First-principles data

Q: What does MACE-MPA-0 (machine-learned potential) give for ZnIn2GeO6 (space group R3, No. 146)?
A: The shear modulus (Hill average) is 53.56 GPa, the Young's modulus (Hill average) is 136.1 GPa, the elastic constant C11 is 230.7 GPa, the elastic constant C12 is 99.33 GPa, the elastic constant C13 is 32.68 GPa and the elastic constant C33 is 144.5 GPa.

Q: What does DFT (PBEsol) give for Mg3CoMn6O16 (space group P3m1, No. 156) (remark: not the ground state)?
A: The shear modulus (Hill average) is 69.36 GPa, the Young's modulus (Hill average) is 181.8 GPa, the highest zone-centre vibration of the computed cell is 712.3 cm⁻¹, the largest spin moment on one atom is 2.518 μB, the energy of mixing from Mg2Mn3O8 and Co2Mn3O8 in the P63mc structure is 9.856 meV/atom and the Poisson's ratio (Hill average) is 0.310.

Q: What does HSE06 hybrid DFT give for MgYAuGa (space group F-43m)?
A: The shear modulus (Hill average) is 28.33 GPa, the Young's modulus (Hill average) is 75.58 GPa, the elastic constant C11 is 100.1 GPa, the elastic constant C12 is 63.87 GPa, the elastic constant C44 is 38.25 GPa and the Poisson's ratio (Hill average) is 0.334.

Task: estimate the SevenNet-0 (machine-learned potential) result for BaVF6 (space group R-3m, No. 166).
Answer: shear modulus (Hill average) 11.06 GPa, Young's modulus (Hill average) 30.92 GPa, elastic constant C11 66.72 GPa, elastic constant C12 48.73 GPa, elastic constant C13 31.48 GPa and elastic constant C33 96.66 GPa

Q: What does PET-OMat-S (machine-learned potential) give for BaAg5 (space group F-43m, No. 216)?
A: The shear modulus (Hill average) is 6.78 GPa, the Young's modulus (Hill average) is 19.51 GPa, the elastic constant C11 is 61.23 GPa, the elastic constant C12 is 48.38 GPa, the elastic constant C44 is 7.03 GPa and the Poisson's ratio (Hill average) is 0.438.

Task: estimate the DFT (PBEsol) result for AgZn2AlO4 (space group I-42m).
Answer: shear modulus (Hill average) 27.80 GPa, Young's modulus (Hill average) 78.21 GPa, elastic constant C11 176.5 GPa, elastic constant C12 141.0 GPa and elastic constant C13 125.0 GPa

Q: What does PET-OMat-S (machine-learned potential) give for In5N4As (space group Imm2, No. 44)?
A: The shear modulus (Hill average) is 41.13 GPa, the Young's modulus (Hill average) is 108.1 GPa, the Poisson's ratio (Hill average) is 0.314, the Vickers hardness (empirical estimate) is 6.211 GPa, the longitudinal speed of sound in a polycrystal is 4.850 km/s and the transverse speed of sound in a polycrystal is 2.525 km/s.

Task: estimate the MACE-MPA-0 (machine-learned potential) result for CuRuCo4Ni4 (space group P2/m).
Answer: shear modulus (Hill average) 94.83 GPa, Young's modulus (Hill average) 246.1 GPa, highest zone-centre vibration of the computed cell 303.2 cm⁻¹, energy of mixing from RuCo2Ni2 and CuCo2Ni2 in the R-3m structure 28.77 meV/atom, Poisson's ratio (Hill average) 0.297 and longitudinal speed of sound in a polycrystal 5.972 km/s